Q: What does HSE06 give for CsNa2Fe3(P2O7)2Cl (C2/c)?
A: The theoretical electronic band gap is 4.2 eV.

Q: What does r²SCAN+rVV10 give for Pr4CoBr5 (C2/m) (remark: 4f levels left out)?
A: The theoretical electronic band gap is 0.0 eV.